{"compound": "the reaction Nb(CH3)3Cl2* → Nb(CH3)3Cl* + Cl* on Si-terminated NbSi2(10-12) precovered with 7.8 Cl per nm²", "system": "1.53 nm² cell", "method": "harmonic transition-state theory on rev-vdW-DF2", "remark": "this method missed its lab check on clean surfaces' barriers; the surface itself rearranges; an adsorbed state may be short-lived; the layer has a lower arrangement that the search missed; the layer rearranges into a higher form than its reference, and a lower one may exist; may be too fast, as any rise to the separated fragments isn't counted", "log10 of the rate constant of the forward reaction in s⁻¹ at 200 °C": -26.5, "log10 of the rate constant of the forward reaction in s⁻¹ at 300 °C": -20.4, "log10 of the rate constant of the forward reaction in s⁻¹ at 400 °C": -16.0}
{"compound": "the reaction CH3CH(CH3)OH* → CH3CH(CH2)OH* + H* on Ir(111) precovered with 2.5 Me-amd per nm²", "system": "1.61 nm² cell, Me-amd: N,N'-dimethylacetamidinate", "method": "harmonic transition-state theory on optB88-vdW//rev-vdW-DF2", "remark": "the same calculation in rev-vdW-DF2 missed its lab check on clean surfaces' barriers; may be too fast, as any rise to the separated fragments isn't counted", "log10 of the rate constant of the forward reaction in s⁻¹ at 200 °C": 1.1, "log10 of the rate constant of the forward reaction in s⁻¹ at 300 °C": 3.0, "log10 of the rate constant of the forward reaction in s⁻¹ at 400 °C": 4.4}